{"compound": "In₆NP₄As", "space_group": "R3", "system": "(0001) in-plane biaxial strain of -2%", "method": "GFN1-xTB (tight binding)", "cell volume per atom [Å³ per atom]": 24.3}
{"compound": "SnSi₃", "space_group": "R3̄m", "method": "r²SCAN+rVV10", "cell volume per atom [Å³ per atom]": 23.4}
{"compound": "Mg2Sc2Ni", "space_group": "Fmmm", "method": "MACE-MPA-0 (machine-learned potential)", "cell volume per atom [Å³ per atom]": 20.4}
{"compound": "Cs₂GeF₂Cl₄", "space_group": "I4/mmm", "method": "r²SCAN+D3(BJ)-ATM", "cell volume per atom [Å³ per atom]": 27.6}